Calculated properties

Within DFT-r2SCAN, CaMg2Sb2 [P-3m1] is found to have a calculated density of 3.87 g/cm^3, a decomposition energy (negative if stable) of -98 meV atom⁻¹ and a cohesive energy per atom of 3.01 eV/atom. Experiment gives CaMg2Sb2 (P-3m1) a density of 3.95 g/cm³ (Al2CaSi2 type, direct density measurement). Ti2Ni3Pd3 [P63/mmc] was studied in DFT-r2SCAN, where its calculated density equals 9.29 g/cm^3, its decomposition energy (negative if stable) equals 73 meV atom⁻¹, its cohesive energy per atom equals 4.94 eV/atom and its DOS at EF equals 0.23 per eV per atom. Within vdW-DF3-opt2, zirconium diiodide (ZrI2) [Pnma] is found to have a calculated density of 6.05 g/cm^3. Within DFT-r2SCAN, CuGe2P3 [Cc] is found to have a calculated density of 4.37 g/cm^3, a decomposition energy (negative if stable) of -37 meV atom⁻¹ and a cohesive energy per atom of 3.78 eV/atom. When CuGe2P3 (phase not stated) is measured, the density is 4.318 g/cm³. Within DFT-r2SCAN, Zr2CuH [I-4m2] is found to have a calculated density of 6.73 g/cm^3, a decomposition energy (negative if stable) of 54 meV atom⁻¹, a cohesive energy per atom of 4.67 eV/atom and a DOS at EF of 1.03 per eV per atom. InSiSe3 [R-3] was studied in r2SCAN+rVV10, where its calculated density equals 5.05 g/cm^3 and its cohesive energy per atom equals 3.73 eV/atom. Ca3CrN4 [P-421c] was studied in DFT-r2SCAN, where its calculated density equals 3.47 g/cm^3, its decomposition energy (negative if stable) equals 164 meV atom⁻¹ and its cohesive energy per atom equals 4.62 eV/atom. Within DFT-r2SCAN, TeO2 [P3221] is found to have a calculated density of 5.60 g/cm^3, a decomposition energy (negative if stable) of -61 meV atom⁻¹ and a cohesive energy per atom of 3.71 eV/atom. In experiments on TeO2 (P41212), the cohesive energy is 3.57 eV per atom (heats of formation). In experiments on TeO2 (paratellurite, P43212), the density is 6.018 g/cm³ (X-ray).